Th3SbAs3 [P213]; HSE06; theoretical least direct gap: 0.39 eV; theoretical band gap with spin-orbit coupling: 0.33 eV
CsFeSiO4 [C2]; HSE06; theoretical least direct gap: 4.03 eV
SrI2-type CaCl2; HSE06; theoretical least direct gap: 7.10 eV [experimental value: CaCl2 (Pnnm): band gap = 10.5 eV (single crystal, XPS and quantum yield)]
NiCrF6 [R-3]; HSE06; theoretical least direct gap: 2.36 eV
La2Pd2O7 [Fd-3m]; HSE06; theoretical least direct gap: 2.53 eV; theoretical band gap with spin-orbit coupling: 2.03 eV
Ge3SiTe5 [P21/c]; r²SCAN+rVV10; theoretical least direct gap: 0.29 eV
Cu2Mn2WTe6 [P-421m]; HSE06; theoretical least direct gap: 1.63 eV; theoretical band gap with spin-orbit coupling: 1.25 eV
BeGe2P2 [P1]; r²SCAN+rVV10; theoretical least direct gap: 1.62 eV